Simulation summary

Crystal  Symmetry  Case  Functional  Remark  Result  observed
Mo2Re2S7Se  No. 156  under 1.5 GPa pressure  LDA  -  density of states N(E) averaged over approximately EF ± 0.4 eV 0.521 states/eV per atom  -
Au4SnSb  P4mm  -  r²SCAN  without LO-TO splitting  highest phonon wavenumber at q = 0 (without LO–TO splitting) 152 cm^-1  -
C8H32B6CrO2  No. 14  -  optB88-vdW  not the ground state; doubtful: the run may have ended in a false, metastable or unconverged electronic or spin state  largest local spin magnetic moment μ_spin 1.823 μB  -
wurtzite MgSe  -  ε_[11-20] = -0.75%, uniaxial  PBEsol  -  atomic volume 26.1 Å³ per atom  -
CoPt2  No. 141  FM state  optPBE-vdW  -  density of states N(E) averaged over approximately EF ± 0.4 eV 1.212 states/eV per atom; electron spin polarization in an energy window around EF -45.52 %; largest local spin magnetic moment μ_spin 1.908 μB  -
YAg2Al2  No. 139  -  v2-sregTM  -  density of states N(E) averaged over approximately EF ± 0.2 eV 0.501 states/eV per atom  -
C4H5BrAtN3  No. 2  -  PET-MAD-S 1.6+D3(BJ) (machine-learned potential)  -  atomic volume 14.7 Å³ per atom  -
Mg4Rh2PtAu  No. 166  +1% (0001) biaxial strain  r²SCAN  -  density of states N(E) averaged over approximately EF ± 0.2 eV 0.162 states/eV per atom; strain-induced change in total energy 2.467 meV per atom; average in-plane normal stress (+ tensile, − compressive) 2.612 GPa  -
RbCdBiBr6  No. 149  -  WC  doubtful: it relaxed to a cell whose proportions differ from the given one's by over 8%  harmonic mean of the directional hole effective masses 2.144 m_0; G_VRH 4.53 GPa; elastic stiffness coefficient c44 4.75 GPa  -
Hg3Cu7  No. 12  ε_[001] = -1.5%, uniaxial  PBEsol  -  atomic volume 14.0 Å³ per atom  -
ordered Ti1.5Hf1.5C2  No. 156  -  PBEsol  -  atomic volume 13.6 Å³ per atom  -
Al3S4  No. 65  -  PET-MAD-S 1.6 (machine-learned potential)  -  lowest zone-center optical phonon frequency (negative if imaginary) 122.0 cm^-1  -
MnNbO3  No. 167  -  PBEsol  -  formation enthalpy -2.00 eV per atom  -
Sr2Au2InGa5  C2  on the lattice of Sr2Zn2InGa5  HSE06  -  density of states N(E) averaged over approximately EF ± 0.2 eV 0.315 states/eV per atom  -
CIN  R3m  -  HSE06+D3  -  unit-cell parameter a 7.070 Å; c-axis length 5.861 Å; mass per unit volume 3.002 g cm⁻³; average nearest-neighbor distance 1.439 Å  a = 6.87, c = 6.02 Å (hexagonal)
KAg3HgC6N6  No. 149  -  HLE16  doubtful  CBM effective mass 2.66 m_0  -
TiTaGe2Si2  No. 22  -  HSE06  -  density of states N(E) averaged over approximately EF ± 0.2 eV 0.242 states/eV per atom; G_VRH 122.3 GPa; aggregate Young's modulus Y (VRH) 293.4 GPa; Voigt-Reuss-Hill Poisson ratio ν_VRH 0.200; polycrystalline longitudinal elastic wave velocity vl 6.395 km/s; vt (polycrystal) 3.916 km/s  -
Ga3PAs2  No. 164  -  GFN1-xTB (tight binding)  -  bulk modulus K 73 GPa  -
SnB2VO6  R-3  -0.8% uniaxial strain along [0001]  r²SCAN  -  largest local spin magnetic moment μ_spin 1.064 μB; strain-induced change in total energy 0.276 meV per atom; longitudinal stress in uniaxial tension (+) or compression (−) -0.701 GPa  -
KMn2Br7  No. 65  -  HSE06  not the ground state  CBM effective mass 0.28 m_0  -
MgZnSeTe  Cc  -  PET-OMAD-S (machine-learned potential)  -  formation enthalpy -0.76 eV per atom  -
TaRu2In  Fm-3m  -  HSE06  doubtful  computed VBM–CBM gap 0.41 eV  -
hexagonal La2O2S  -  -  HSE06  -  computed direct gap Eg,dir 4.416 eV  -
Cr4Cu2CN  No. 25  ε_[001] = -1.5%, uniaxial  PET-OMat-S (machine-learned potential)  -  atomic volume 10.7 Å³ per atom  -